DFT results

| Crystal | Symmetry | Case | Functional | Computed lowest direct band-gap energy E_dir [eV] |
|---|---|---|---|---|
| GST124 | - | ultrathin sheet, +2% uniaxial strain along a shortest lattice vector | rSCAN | 0.528 |
| Zr2TiSiO8 | Cmmm, #65 | -1% uniaxial strain along [100] | r2SCAN | 2.083 |
| diopside (calcium magnesium metasilicate) | - | +1.5% uniaxial strain along [010], other dimensions held | PBE0@PBE | 7.430 |
| Ga3As2Sb | I-4m2 | - | HSEsol | 0.849 |